Calculations on a neutral O vacancy (next to 1 Ga and 2 In) in InGa2AlO6 (space group Cm) (30-atom cell, from the pure elements) with WC yield an E_f of 1.91 eV.
Calculations on a (001)-oriented surface of alpha-cristobalite SiO2 (7.0 Å film) with DFT (PBE) (remark: doubtful: it includes the strain energy of another functional's geometry) yield a surface energy σ of 1.96 J/m². In the lab, SiO2 (amorphous) shows a mean surface energy of 0.27 J/m² (surface enthalpy).
With PBE+D3(BJ), we obtain for a two-dimensional (2D) nanosheet of Ga6TeSe3S2 (space group Cm, no. 8) (2 layers) a cleaving energy of 0.31 J/m².
With vdW-DF, we obtain for rock-salt TiC (space group Fm-3m) a calculated VBM–CBM gap of 0.00 eV.
Calculations on a two-dimensional (2D) nanosheet of GeSb2Se2Te2 (space group R3m, no. 160) (1 layer) with vdW-DF-cx (remark: doubtful) yield an electron affinity χ of 4.94 eV.
With DFT (PBEsol), we obtain for Ag substituting for Mn in MgMnTe2 (space group P-4m2) (1 in 8) a total spin magnetic moment of the cell of 4 μB and a maximum local spin moment of 4.331 μB.
With DFT (PBE), we obtain for a (11-20)-oriented surface of Al-Nb compound AlNb2 (space group P63/mmc, no. 194) (4.6 Å film) a DOS within ~0.2 eV of EF of 0.947 states/eV per atom.
Calculations on Ti2ZrNbO8 (titanium zirconium niobium oxide) (space group C222, no. 21) with r2SCAN meta-GGA yield a calculated VBM–CBM gap of 0.00 eV.
With r2SCAN meta-GGA, we obtain for the neutral point defect V_O (next to 1 Mo and 1 Re) in ReMoO6 (rhenium molybdenum oxide) (space group P4mm, no. 99) (32-atom cell) a DOS within ~0.4 eV of EF of 0.213 states/eV per atom.
Calculations on a (010)-oriented surface of CaSb2 (calcium antimonide) (space group P21/m, no. 11) (10.7 Å film) with PBE+D3(BJ) yield a DOS within ~0.2 eV of EF of 0.610 states/eV per atom.
Calculations on ZrSnSe4 (zirconium tin selenide) (space group P2/m, no. 10) with LDA (VWN) yield a DOS within ~0.2 eV of EF of 0.263 states/eV per atom.
With PBEsol+D3, we obtain for the point defect Sn_Sb (next to 2 Ga and 2 In) in InGa3Sb4 (indium gallium antimonide) (space group Amm2, no. 38) (12.5% Sn) a calculated ε(lowest unoccupied) − ε(highest occupied) of 0.000 eV.
Calculations on a two-dimensional (2D) nanosheet of Sn2HfSSe5 (space group Cm, no. 8) (1 layer) with DFT-LDA (remark: doubtful) yield an electron affinity χ of 5.89 eV.
Calculations on a (100) film of RhCo (about 8 Å thick ({0001} on the underlying hexagonal axes)) with DFT (PBE) yield a DOS within ~0.2 eV of EF of 1.425 states/eV per atom, a DOS spin polarization near EF of -14.21 % and a maximum local spin moment of 1.877 μB.
Calculations on ZnTa3Ga (space group Cmmm) with PET-OMat-S (machine-learned potential) yield a polycrystalline shear modulus in the Voigt-Reuss-Hill approximation of 96.26 GPa, a modulus of elasticity (Hill average) of 244.2 GPa, a maximum zone-centre phonon frequency ω_max of the modelled cell of 297.2 cm^-1, a VRH Poisson's ratio of 0.269, a speed of sound (longitudinal, polycrystalline) of 4.750 km s⁻¹ and a polycrystalline transverse sound velocity of 2.672 km s⁻¹.
With DFT (PBEsol), we obtain for a (0001)-oriented surface of hcp Sc (space group P63/mmc, no. 194) (20.3 Å film) an average distance from each atom to its closest neighbor of 3.137 Å, a geometric slab thickness excluding atomic radii of 17.66 Å and a shortest interatomic distance of 3.109 Å.
Calculations on the (100) surface of PdAuSn8 (space group C222) (13.2 Å film) with PET-OMat-S (machine-learned potential) yield a surface energy σ of 0.55 J/m².
Calculations on a (110)-oriented surface of B2 AlCo (18.1 Å film) with DFT (PBE) yield a DOS within ~0.2 eV of EF of 0.498 states/eV per atom.
With DFT (PBEsol), we obtain for TaNb3O8 (space group Cmmm) a DOS within ~0.4 eV of EF of 0.469 states/eV per atom.
Calculations on the point defect Hg_Al (next to 8 Rh) in Ir-Rh-Al compound IrRh4Al5 (space group P4/m, no. 83) (1 in 15) with DFT (PBEsol) yield a unit cell dimension a of 6.697 Å, a unit-cell parameter c of 2.995 Å, an average distance from the impurity site to the 8 nearest atoms of 2.682 Å and a lattice volume change on a per-atom basis of 1.914 %.
Calculations on a (110)-oriented surface of Nb-Fe-Zn compound NbFeZn2 (space group P4/mmm, no. 123) (7.7 Å film) with DFT (PBE) (remark: doubtful: it includes the strain energy of another functional's geometry) yield a surface energy σ of 1.79 J/m².
Calculations on CoCl2 (cobalt chloride) (space group I-42d, no. 122) with DFT (PBE) yield a unit cell dimension a of 5.794 Å and a unit-cell parameter c of 9.937 Å.
With DFT (PBEsol), we obtain for Cs2GeCS (space group P-6m2) a heat of formation of 0.31 eV per atom.
With r2SCAN meta-GGA, we obtain for a two-dimensional (2D) nanosheet of bulk Janus 3R-MoSSe (1 layer) (remark: doubtful) an ionisation energy of 6.22 eV.
Calculations on the point defect Ge_As (site 1 of 2) in In3NAs2 (space group P3m1, no. 156) (25% Ge) with rev-vdW-DF2 yield a DOS within ~0.4 eV of EF of 0.204 states/eV per atom.
Calculations on Mg3Cd2ZnO6 (magnesium cadmium zinc oxide) (space group C2/m, no. 12) with revPBE yield a volume of 11.4 Å^3/atom.
Calculations on a sheet of SnBeS2 (space group Cm) (4 layers) with HSE06@PBE yield a calculated lowest direct bandgap of 2.868 eV.
Calculations on a (001)-oriented surface of rock-salt HfN (6.8 Å film) with DFT (PBEsol) yield a DOS within ~0.2 eV of EF of 0.320 states/eV per atom.
With PBE+D3(BJ), we obtain for the neutral point defect Cu_i in 1T-TiSe2 (27-atom cell) (remark: doubtful) a DOS within ~0.4 eV of EF of 0.368 states/eV per atom.
Calculations on GaScPN (space group I-4m2) with revPBE (remark: doubtful: the average over energy may be far from the value at the Fermi level itself, and can even change the other way) yield a DOS within ~0.4 eV of EF of 0.201 states/eV per atom.
With PET-MAD-S 1.6 (machine-learned potential), we obtain for Sn2Zn2MgCaSe8 (space group C2, no. 5) a Debye temperature derived from elastic moduli of 179.2 K.
Calculations on a (11-20)-oriented surface of Mo-Ru-Co compound Mo3Ru3Co (space group R3m, no. 160) (4.0 Å film) with DFT (PBEsol) yield an average distance from each atom to its closest neighbor of 2.433 Å, a geometric slab thickness excluding atomic radii of 2.446 Å and a shortest interatomic distance of 2.149 Å.